DFT results

formula & symmetry & system & method & remark & result \\
\hline
cubic Cu & Fm-3m, #225 & In_Cu–Pd_Cu defect pair, 3.53 Å pair in a 108-site cell, parent sites 3.57 Å apart, 4 host atoms common to both first shells & DFT-r2SCAN & this method missed its lab check on indium's pairs in Cu and Ag & binding energy Eb (positive values indicate an attractive interaction) 0.037 eV \\
cubic Al & Fm-3m, #225 & substitutional-interstitial Mn-H pair (Mn on the Al site), cell with 108 lattice sites, defect–defect distance 1.70 Å, 4 bridging host atoms, H 5-fold coordinated to Al & PBEsol on rescaled r2SCAN geometries & not checked against measurements; takes r2SCAN's k-mesh correction, which is too large for this functional; the functionals find different magnetic states; may not be converged with the k-mesh & binding energy Eb (positive values indicate an attractive interaction) 0.229 eV \\
single Al atom on unsupported pristine trigonal-prismatic (1H) monolayer WSe2 at 2% equibiaxial tensile strain & - & - & HSE06+rVV10 on r2SCAN+rVV10 geometries & the same calculation in r2SCAN+rVV10 missed its lab check & −ΔE_ads at the most stable site, relative to the free atom 1.33 eV \\
one iridium atom on an unsupported, defect-free monolayer of 1H-MoTe2 & - & - & r2SCAN+rVV10 & this method missed its lab check & −ΔE_ads at the most stable site, relative to the free atom 5.40 eV; energy of the transition state for crossing the sheet, with the free atom as zero -3.13 eV; lowest-energy-site energy with respect to bulk iridium 2.18 eV; energy of the penetration transition state referenced to bulk Ir 4.45 eV \\